molybdenum thermal ALD on the Mo(110) surface by alternating Mo(CO)6 and (CH3)3CNH2 pulses, doses: 10 Pa for 2 s then 100 Pa for 10 s, with 5 s purges by a mean-field microkinetic model on optB88-vdW//rev-vdW-DF2 (worse than guessing on published processes) (remark: this model missed its lab check; the model has no sink for the precursor's carbon, so any that stays limits growth; saturation is unsure, as dense layers rebuild the surface; unlimited, CVD-like growth from an endless supply of gas, with solid C favoured) → net Mo growth per cycle at 100 °C 0.64 atoms/nm², net Mo growth per cycle at 200 °C 390 atoms/nm², net Mo growth per cycle at 400 °C 3600 atoms/nm²
thermal AB-cycle ALD of MoSi2 (A = MoI4, B = SiH3CH3) on Si-terminated tetragonal MoSi2(112), doses: 10 Pa for 2 s then 100 Pa for 10 s, with 5 s purges by a mean-field microkinetic model on r2SCAN+rVV10//rev-vdW-DF2 (worse than guessing on published processes) (remark: this model missed its lab check; growth from the precursor alone may be false; saturation is unsure, as dense layers rebuild the surface; no growth of MoSi2, with solid C favoured; that may be false, as this functional puts deposition too far uphill) → net Mo growth per cycle at 100 °C 0.00 atoms/nm², net Si growth per cycle at 100 °C 0.00 atoms/nm²